Computed values

IrTa₃O₈ (space group #10)
functional: PBE
remark: doubtful
density of electronic states g(E) within roughly 0.4 eV on either side of the Fermi level: 0.328 states/eV per atom

B2 AuMg (space group #221)
functional: PBE
density of electronic states g(E) within roughly 0.4 eV on either side of the Fermi level: 0.276 states/eV per atom
max. Γ phonon freq. (computed cell): 276.6 1/cm

RuCoCu4Al6 (space group P2/m), at 1.5 GPa
functional: PW91
density of electronic states g(E) within roughly 0.4 eV on either side of the Fermi level: 0.439 states/eV per atom

Ti₂Zr₃HfN₆ (space group #38)
functional: TPSS
density of electronic states g(E) within roughly 0.4 eV on either side of the Fermi level: 0.363 states/eV per atom

Al₃MgB₈ (space group #47), (001) in-plane biaxial strain of +2.4%
functional: r2SCAN
density of electronic states g(E) within roughly 0.4 eV on either side of the Fermi level: 0.106 states/eV per atom
total energy per atom referenced to zero strain: 14.92 meV atom⁻¹
mean biaxial stress (tension positive): 10.71 GPa

IrCo (space group R-3m), -2.4% biaxial strain in the (11-20) plane, other dimensions held
functional: PBEsol
density of electronic states g(E) within roughly 0.4 eV on either side of the Fermi level: 1.245 states/eV per atom
largest atomic spin magnetic moment: 1.290 Bohr magnetons
total energy per atom referenced to zero strain: 35.02 meV atom⁻¹
mean biaxial stress (tension positive): -19.89 GPa

BiPd (space group P21/c)
functional: r2SCAN
density of electronic states g(E) within roughly 0.4 eV on either side of the Fermi level: 0.438 states/eV per atom
energy relative to the Cmc21 phase: -4.73 meV atom⁻¹

Ni₄CoSi₁₀ (space group #166), uniaxial [0001] strain of +2%
functional: r2SCAN+rVV10
density of electronic states g(E) within roughly 0.4 eV on either side of the Fermi level: 0.203 states/eV per atom
total energy per atom referenced to zero strain: 4.230 meV atom⁻¹
tension-positive uniaxial stress: 5.270 GPa

Mo₂WN₃ (space group #164)
functional: BLYP
density of electronic states g(E) within roughly 0.4 eV on either side of the Fermi level: 0.469 states/eV per atom

Ta₃CN₂ (space group #38)
functional: MS2
density of electronic states g(E) within roughly 0.4 eV on either side of the Fermi level: 0.221 states/eV per atom

NbW3S8 (space group Cm), -3% uniaxial strain along [010]
functional: r2SCAN+D3(BJ)
density of electronic states g(E) within roughly 0.4 eV on either side of the Fermi level: 0.297 states/eV per atom
total energy per atom referenced to zero strain: 12.49 meV atom⁻¹
tension-positive uniaxial stress: -7.404 GPa

Pd₂TeSe₃ (space group #4), uniaxial [001] strain of -0.5%
functional: PBE
density of electronic states g(E) within roughly 0.4 eV on either side of the Fermi level: 0.564 states/eV per atom

NbRuN₂ (space group #10), fixed TaNbN₂ cell
functional: LDA
density of electronic states g(E) within roughly 0.4 eV on either side of the Fermi level: 0.586 states/eV per atom

In₂Cu₃Li (space group #164)
functional: PBE
density of electronic states g(E) within roughly 0.4 eV on either side of the Fermi level: 0.375 states/eV per atom

NiCo₃Si₈ (space group #65)
functional: rSCAN
density of electronic states g(E) within roughly 0.4 eV on either side of the Fermi level: 0.263 states/eV per atom

InB5N4P2 (space group Amm2), at 4.5 GPa
functional: r2SCAN+D3(BJ)
density of electronic states g(E) within roughly 0.4 eV on either side of the Fermi level: 0.064 states/eV per atom

HfTa₅C₃Si₃ (space group #8), (001) in-plane biaxial strain of -3%
functional: PBEsol
density of electronic states g(E) within roughly 0.4 eV on either side of the Fermi level: 0.388 states/eV per atom
total energy per atom referenced to zero strain: 29.98 meV atom⁻¹
mean biaxial stress (tension positive): -11.62 GPa

Co₆NbGe₃Si₃ (space group #183)
functional: PBE
density of electronic states g(E) within roughly 0.4 eV on either side of the Fermi level: 0.658 states/eV per atom

NbTa₃S₇Se (space group #156), (0001) in-plane biaxial strain of -1.5%
functional: LDA
remark: doubtful
density of electronic states g(E) within roughly 0.4 eV on either side of the Fermi level: 0.647 states/eV per atom

TiNb5N6 (space group P-6m2)
functional: vdW-DF2
density of electronic states g(E) within roughly 0.4 eV on either side of the Fermi level: 0.319 states/eV per atom

Ruddlesden–Popper Ir₂Sr₃O₇ (space group #68)
functional: PBE
remark: doubtful
density of electronic states g(E) within roughly 0.4 eV on either side of the Fermi level: 0.525 states/eV per atom

VTaO₄ (space group #65), without spin polarization
functional: revPBE
remark: doubtful
density of electronic states g(E) within roughly 0.4 eV on either side of the Fermi level: 0.892 states/eV per atom

MoWZr₂S₈ (space group #156)
functional: LDA
remark: doubtful
density of electronic states g(E) within roughly 0.4 eV on either side of the Fermi level: 0.166 states/eV per atom

AlV₂ (space group #136), (001) in-plane biaxial strain of -1.2%
functional: PBE
density of electronic states g(E) within roughly 0.4 eV on either side of the Fermi level: 0.986 states/eV per atom
total energy per atom referenced to zero strain: 3.916 meV atom⁻¹
mean biaxial stress (tension positive): -3.687 GPa